PET-OMat-S (machine-learned potential) gives tetragonal Ta₅W₄Al (#123) (remark: without LO-TO splitting) a top optical phonon of 306 cm⁻¹.

r2SCAN predicts that a neutral Ta_Ni center in tetragonal TaNi (#123) (32-atom cell, Ni-rich growth conditions) has a defect formation energy of 1.8 eV.

r2SCAN+D3(BJ) gives monoclinic Sr₃Ga₂P₄ (#15) a hole mass (harmonic mean over directions) of 0.357 m_e.

MACE-MPA-0 (machine-learned potential) predicts that the tetragonal Ba₆CaMg(100) surface (#139) (t_film = 15.9 Å) has a surface energy of 0.3 J/m².

r2SCAN+D3(BJ) gives triclinic Zn₃As₂O₈ (#2) an energy of formation of -1.5 eV per atom.

PBEsol gives the tetragonal SrLaSi₄(100) surface (#119) (t_film = 4.4 Å) a surface energy of 1.1 J/m².

HISS gives tetragonal Mg₄MnSTe₄ (#82) a net moment of 0.5 μB per atom.

HSE06 predicts that the (11-20) surface of Mg4RhPd2Au (R-3m) (8.9 Å film) has a calculated band gap of 0.0 eV.

HSE06+D3(BJ) predicts that rhombohedral RhTe₆Cl₃ (#167) has a calculated widest gap near the Fermi level of 1.651 eV and a calculated gap between filled and empty levels of 1.651 eV.

PBEsol predicts that As substituting for Si in RuNi3Si8 (Fmmm) (1 in 16) has a substitution energy of 0.8 eV.

PBEsol gives a Cr_Fe center (site 3 of 3) in tetragonal ScFe₁₂ (#139) (1 in every 24 substituted) (remark: doubtful) a lattice constant a of 8.115 Å, a lattice constant c of 4.596 Å, a mean distance from the doped site to its 10 nearest neighbours of 2.449 Å and a change in volume per atom of 0.612 %.

r2SCAN gives orthorhombic CoPt₃Cu₂ (#25) an energy of formation of 0.0 eV per atom.

r2SCAN gives the orthorhombic Ta₂NbC₃(001) surface (#63) (t_film = 4.4 Å) a mean distance to the nearest neighbour of 2.143 Å, a distance between the film's outermost nuclei of 2.412 Å and a shortest distance between two atoms of 2.098 Å.

r2SCAN gives MgHf2C (R-3m) a lattice constant a of 3.274 Å, a lattice constant c of 23.29 Å, a density of 9.062 g/cm³, a mean distance to the nearest neighbour of 2.506 Å and a shortest distance between two atoms of 2.258 Å.

HSE12s predicts that the (110) surface of Rh2ZnGe (Fm-3m) (4.2 Å film) (remark: doubtful: it includes the strain energy of another functional's geometry) has a surface energy of 1.5 J/m².

HSE06 gives Y6P2As3Sb (C2/m) a volume of 25 Å³ per atom.